DFT results

| Formula | Symmetry | System | Theory | Remark | Computed band gap [eV] | experimental value |
|---|---|---|---|---|---|---|
| Cs2InH5 | No. 123 | +1% strain applied along the [110] axis | mTASK | doubtful: the differences between the cells may be largely numerical noise or rounding | 4.84 | - |
| TiNi4Al5 | P4/mmm | - | r²SCAN | - | 0.00 | - |
| NbNi5Pd3 | No. 44 | same cell size and shape as NbPd3Au5 | r²SCAN | - | 0.00 | - |
| ordered GeTe0.5S1.5 | No. 5 | +1% strain applied along the [010] axis | r²SCAN | - | 1.91 | - |
| dicobalt boride (Co2B) | No. 140 | external pressure of 2.5 GPa | HSE06 | - | 0.00 | Co2B (I4/mcm) at ambient pressure: band gap 0 eV (a metal, no gap) |
| Hf5Se4 | I4/m | - | r²SCAN | - | 0.00 | - |
| Ta2NbRe4 | C2/m | - | vdW-DF2 | - | 0.00 | - |
| CuSnNS | No. 166 | - | r²SCAN | - | 0.00 | - |
| KAlSe2 | No. 140 | - | HLE17 | - | 3.78 | - |
| SrVAlS4 | No. 125 | - | evGW@r²SCAN | - | 2.81 | - |
| CaPbSn2O6 | Pmm2 | at 6 GPa | r²SCAN | - | 2.68 | - |
| Ti2Fe2Rh2GaAl | No. 115 | sheared by +6.75% between the [100] and [001] axes | r²SCAN | - | 0.00 | - |
| Pd3Se4 | No. 12 | - | HSE12s | - | 0.00 | - |
| Zr2AlB | No. 166 | - | HISS | - | 0.00 | - |
| ordered CaAl1.5Ga2.5 | No. 38 | - | BLYP | - | 0.00 | - |
| TaMo2B2 | No. 127 | - | HISS | - | 0.00 | - |